Calculated properties

Crystal; Space group; Case; Theory; Remark; Energy relative to the Fmm2 order [meV/atom]
ordered AgSn0.5Si0.5Te2; Ama2, #40; -; DFT (r2SCAN); doubtful: it includes the strain energy of another functional's geometry; 81.85
Ag2SbGaTe4; C2, #5; -; PET-MAD-S 1.6 (machine-learned potential); -; 21.01
Ag2HgSiSe2Te2; Cm, #8; Cm-type order, 50% pairs of dissimilar atoms; TM; doubtful: it includes the strain energy of another functional's geometry; -1.863
ordered In0.75Al0.25P0.5Sb0.5; Amm2, #38; -; AM05; doubtful: it includes the strain energy of another functional's geometry; 2.609